Simulation summary

| formula | symmetry | system | experiment | theory | result |
|---|---|---|---|---|---|
| wurtzite silver monobromide | P63mc | - | - | r²SCAN+rVV10 | net moment 0.0 μB per atom |
| rhombohedral Na3Zn4InF12 | R3 | - | - | HSE06 | calculated least direct gap 4.98 eV; calculated band gap with spin-orbit coupling 4.73 eV |
| Ru3GaAs2 | Pnma | - | - | r²SCAN+rVV10 | volume 15 Å³ per atom |
| orthorhombic Ba4ZnO5 | Imm2 | - | - | r2SCAN | shear modulus 31 GPa; Young's modulus 82 GPa |
| PbS | R-3m | - | PbS (rocksalt, Fm-3m): smallest direct gap 0.41 eV (300 K, direct) | HSE06 | calculated least direct gap 0.50 eV |
| orthorhombic GaSbTe | Pnma | (101) surface | - | r2SCAN | surface energy 0.4 J/m² |
| trigonal RbHf2N3 | P-3m1 | - | - | r2SCAN | density 9.28 g/cm³; energy above competing phases -80 meV/atom; cohesive energy 6.19 eV/atom |
| trigonal Nb2Al2C | P-3m1 | (0001) surface | - | r2SCAN | work function 4.2 eV |